DFT results

Calculations on In$_{8}$TeS$_{3}$Se$_{4}$ in P3m1 with r²SCAN+D3(BJ) yield an electron effective mass m* of 0.14 m0.
With PET-OMAD-S (machine-learned potential), we obtain for Ba$_{2}$BiTaO$_{6}$ in I4/m (remark: without LO-TO splitting) a top zone-centre optical mode of 750 cm-1.
Calculations on MgZn3O4 in P3m1 (+1% uniaxial strain along [0001]) with PBEsol (remark: doubtful: the differences between the cells may be largely numerical noise or rounding) yield an electron effective mass m* of 0.19 m0.
Calculations on ThRu$_{2}$Pb$_{2}$ in I4/mmm with PBEsol yield a DOS near E$_{F}$ (about ±0.2 eV) of 0.550 states/eV per atom.
Calculations on Na2LiInP2 in P-4m2 with PBE (remark: doubtful) yield a m$_{h}$* (harmonic average over directions) of 0.202 m0.
With PBE, we obtain for WMoSSe$_{3}$ in P3m1 (-1% uniaxial strain along [11-20]) a computed energy band gap of 0.7 eV.
With GW (G₀W₀@PBE), we obtain for tetragonal lead(II) titanate a computed direct band gap of 3.896 eV.
With LDA, we obtain for a sheet of InS (+3.2% uniaxial strain in its plane, at right angles to a shortest lattice vector) a computed energy band gap of 1.7 eV.